First-principles data

At the PBEsol level, a neutral Te-on-As antisite in Sc8As3Te4S (R-3m) (32-atom cell, from the pure elements) shows a ΔEf of 0.82 eV.